First-principles data

formula	symmetry	case	functional	result
Sc3Co3RuPd2In3	Imm2	-	r²SCAN	magnetic moment 0.00 μB per atom
Ga2Si2O7	C2/m	-	r²SCAN	electronic permittivity by r2SCAN 3.22
RbFe2S3	Cmcm	-	r²SCAN+rVV10	shear modulus 15 GPa; Young's modulus 36 GPa
Zr2OsIrSb	P3m1	-	r²SCAN	shear modulus 79.7 GPa; Young's modulus 208 GPa
Mn2Sn3Si4	I4/mmm	-	r²SCAN	largest atomic moment 0.99 μB; magnetisation 0.00 T; size of the spin polarisation at Fermi level 0.00 %; lead of parallel spins over the best other order -105 meV per magnetic atom
LiSrP	Pnma	-	r²SCAN	shear modulus 30 GPa; Young's modulus 73 GPa
ScPtZn2	Fm-3m	-	r²SCAN	volume 15.2 Å³ per atom
HfMnSn2	Cmmm	-	r²SCAN	volume 21.8 Å³ per atom
ordered Mg0.75Zn0.25O	I4/mmm	(100) surface	r²SCAN	surface energy 1.02 J/m²
rhombohedral Mn5Al8	-	-	r²SCAN	volume 14.5 Å³ per atom
Ti4Nb3Sn	Im-3m	(310) surface	r²SCAN	surface energy 2.08 J/m²
RuNbO4	I41md	-	GGA-PBEsol	density 6.50 g/cm³; energy above competing phases 31 meV/atom; states at Fermi level 0.44 per eV per atom